{"formula": "SbAs2P", "sg": "R3m", "xc": "r²SCAN+rVV10", "real part of the dielectric function at 633 nm": 8.6, "imaginary part of the dielectric constant at a wavelength of 633 nm": 32}
{"formula": "Ti2Pt9Sb", "sg": "P4/mmm", "xc": "r2SCAN", "real part of the dielectric function at 633 nm": 19, "imaginary part of the dielectric constant at a wavelength of 633 nm": 34}
{"formula": "Sr3RhTi2O9", "sg": "P-3m1", "xc": "r2SCAN", "real part of the dielectric function at 633 nm": 6.6, "imaginary part of the dielectric constant at a wavelength of 633 nm": 1.7}
{"formula": "Ca2Pd17", "sg": "R-3m", "xc": "r2SCAN", "real part of the dielectric function at 633 nm": -9.9, "imaginary part of the dielectric constant at a wavelength of 633 nm": 18}
{"formula": "Hf2NiGa3", "sg": "Cm", "xc": "r2SCAN", "real part of the dielectric function at 633 nm": 4.7, "imaginary part of the dielectric constant at a wavelength of 633 nm": 17}
{"formula": "CaLaRh5As2", "sg": "P4/mmm", "xc": "r2SCAN", "real part of the dielectric function at 633 nm": -7.5, "imaginary part of the dielectric constant at a wavelength of 633 nm": 19}
{"formula": "Ba2Pd3Ga4Sn", "sg": "P-4m2", "xc": "r2SCAN", "real part of the dielectric function at 633 nm": -9.7, "imaginary part of the dielectric constant at a wavelength of 633 nm": 18}
{"formula": "ScHf2Zn3", "sg": "P4/mmm", "xc": "r2SCAN", "real part of the dielectric function at 633 nm": 3.7, "imaginary part of the dielectric constant at a wavelength of 633 nm": 23}
{"formula": "ScHf3Pt12", "sg": "P4/mmm", "xc": "r2SCAN", "real part of the dielectric function at 633 nm": 17, "imaginary part of the dielectric constant at a wavelength of 633 nm": 40}
{"formula": "Ru2ZnSb", "sg": "Fm-3m", "xc": "r2SCAN", "real part of the dielectric function at 633 nm": 9.7, "imaginary part of the dielectric constant at a wavelength of 633 nm": 15}
{"formula": "Sr2CaPt", "sg": "Cmcm", "xc": "r²SCAN+rVV10", "real part of the dielectric function at 633 nm": -6.4, "imaginary part of the dielectric constant at a wavelength of 633 nm": 9.4}
{"formula": "RuRh3Zn2", "sg": "P4/mmm", "xc": "r2SCAN", "real part of the dielectric function at 633 nm": -14, "imaginary part of the dielectric constant at a wavelength of 633 nm": 31}
{"formula": "Ti2SbS", "sg": "R3m", "xc": "r2SCAN", "real part of the dielectric function at 633 nm": 0.59, "imaginary part of the dielectric constant at a wavelength of 633 nm": 22}
{"formula": "Ca5Ni3", "sg": "I4/mcm", "xc": "r2SCAN", "real part of the dielectric function at 633 nm": -6.2, "imaginary part of the dielectric constant at a wavelength of 633 nm": 15}
{"formula": "CaYGa2", "sg": "Fm-3m", "xc": "r2SCAN", "real part of the dielectric function at 633 nm": 7.0, "imaginary part of the dielectric constant at a wavelength of 633 nm": 24}
{"formula": "Ba2PdSb2", "sg": "C2/m", "xc": "r²SCAN+rVV10", "real part of the dielectric function at 633 nm": 5.5, "imaginary part of the dielectric constant at a wavelength of 633 nm": 11}
{"formula": "CaMg4Ag", "sg": "Pmma", "xc": "r2SCAN", "real part of the dielectric function at 633 nm": -20, "imaginary part of the dielectric constant at a wavelength of 633 nm": 17}
{"formula": "Sc6GeAs2Te3", "sg": "C2/m", "xc": "r2SCAN", "real part of the dielectric function at 633 nm": 7.3, "imaginary part of the dielectric constant at a wavelength of 633 nm": 11}
{"formula": "Pt7Ag5", "sg": "Pmm2", "xc": "r2SCAN", "real part of the dielectric function at 633 nm": -14, "imaginary part of the dielectric constant at a wavelength of 633 nm": 18}
{"formula": "Pd7Au", "sg": "Fm-3m", "xc": "r2SCAN", "real part of the dielectric function at 633 nm": -15, "imaginary part of the dielectric constant at a wavelength of 633 nm": 18}
{"formula": "Y10Ge3As3", "sg": "P-62m", "xc": "r2SCAN", "real part of the dielectric function at 633 nm": 5.1, "imaginary part of the dielectric constant at a wavelength of 633 nm": 16}
{"formula": "NbVW2", "sg": "Immm", "xc": "r2SCAN", "real part of the dielectric function at 633 nm": -4.1, "imaginary part of the dielectric constant at a wavelength of 633 nm": 25}
{"formula": "Pd5Ag2Au5", "sg": "C2/m", "xc": "r2SCAN", "real part of the dielectric function at 633 nm": -6.8, "imaginary part of the dielectric constant at a wavelength of 633 nm": 16}
{"formula": "Sc5HfPd4", "sg": "P4/mmm", "xc": "r2SCAN", "real part of the dielectric function at 633 nm": -7.4, "imaginary part of the dielectric constant at a wavelength of 633 nm": 8.3}
{"formula": "V2AlSb3", "sg": "P-4m2", "xc": "r2SCAN", "real part of the dielectric function at 633 nm": 16, "imaginary part of the dielectric constant at a wavelength of 633 nm": 24}
{"formula": "Ba2Ag3InAl4", "sg": "P-4m2", "xc": "r2SCAN", "real part of the dielectric function at 633 nm": -7.1, "imaginary part of the dielectric constant at a wavelength of 633 nm": 16}
{"formula": "Zr3Ta4", "sg": "I4/mmm", "xc": "r2SCAN", "real part of the dielectric function at 633 nm": -8.2, "imaginary part of the dielectric constant at a wavelength of 633 nm": 15}
{"formula": "ThNi2Al3", "sg": "P6/mmm", "xc": "r2SCAN", "real part of the dielectric function at 633 nm": 0.35, "imaginary part of the dielectric constant at a wavelength of 633 nm": 24}
{"formula": "NbMoAl6", "sg": "P4/mmm", "xc": "r2SCAN", "real part of the dielectric function at 633 nm": 21, "imaginary part of the dielectric constant at a wavelength of 633 nm": 26}
{"formula": "Pd4Pt3Cu2", "sg": "C2/m", "xc": "r2SCAN", "real part of the dielectric function at 633 nm": -18, "imaginary part of the dielectric constant at a wavelength of 633 nm": 20}
{"formula": "Zr4AsTe5", "sg": "C2/m", "xc": "r²SCAN+rVV10", "real part of the dielectric function at 633 nm": -0.46, "imaginary part of the dielectric constant at a wavelength of 633 nm": 14}
{"formula": "YRu2GeP", "sg": "I4mm", "xc": "r2SCAN", "real part of the dielectric function at 633 nm": 6.9, "imaginary part of the dielectric constant at a wavelength of 633 nm": 13}